Calculated properties

amorphous MoO3 with 4.1 OH per nm² (a model of molybdenum's native oxide), carrying the product of O-H* + MoF6 → O-MoF5* + HF, H2 adsorbed, 1.46 nm² cell | r²SCAN+rVV10 (remark: one patch of a glass that a learned potential made; the precursor's own reaction is doubtful) | minimum interatomic distance between H of the adsorbed molecule and O of the substrate surface 2.85 Å | Q_Bader(adsorbate) 0.01 e
amorphous WO3 with 4.1 OH/nm² (model of the native oxide on W), H2 adsorbed on a full inhibitor layer of ethanol (bound by EtOH + OH* → C2H5O* + H2O; 3.4 per nm²), 1.46 nm² cell | r²SCAN+rVV10 (remark: one patch of a glass that a learned potential made) | minimum interatomic distance between H of the adsorbed molecule and O of the substrate surface 2.69 Å | Q_Bader(adsorbate) 0.00 e
Cu2O(100) with a bridging-OH density of 5.6 nm⁻² (copper native-oxide model), holding the O-MoF5* left when MoF6 reacts with O-H* and releases HF, H2 adsorbed, 1.43 nm² cell | r²SCAN+rVV10 (remark: the precursor's own reaction is doubtful) | minimum interatomic distance between H of the adsorbed molecule and O of the substrate surface 2.68 Å | Q_Bader(adsorbate) 0.00 e
amorphous SiO2 with 4.1×10¹⁴ OH/cm², dicobalt hexacarbonyl tert-butylacetylene adsorbed on a full inhibitor layer of (dimethylamino)trimethylsilane (bound by SiMe3(NMe2) + H* → SiC3H9* + C2H7N; 2.8 per nm²), less one molecule per cell,, 1.45 nm² cell | r²SCAN+rVV10 (remark: one patch of a glass that a learned potential made; the slab has a lower form) | minimum interatomic distance between H of the adsorbed molecule and O of the substrate surface 2.47 Å | h(Co) of the precursor above the uppermost heavy atom of the unperturbed layer 2.1 Å | Q_Bader(adsorbate) -0.02 e